At the r2SCAN+U shifted to the HSE06 gap level, BaSmFe2O5 (P4/mmm) shows a refractive index for 589 nm light polarised normal to the c axis of 2.35 and a refractive index at 589 nm for light polarized along c of 0.88.
At the r2SCAN shifted to the HSE06 gap level, RbPu(SO4)2 (P2/c) shows a refractive index at 589 nm at 17° to the c axis of 1.58, a refractive index n at 12° from [100] (λ = 589 nm) of 1.62 and a refractive index n along [010] at λ = 589 nm of 1.62.